Calculated properties

crystal; space group; theory; electron effective mass m* [m_0]
C9H13N3O5; P21, No. 4; r2SCAN+rVV10; 15.00
Tl2PdI4 (thallium palladium iodide); P4/mmm, No. 123; r2SCAN+rVV10; 0.53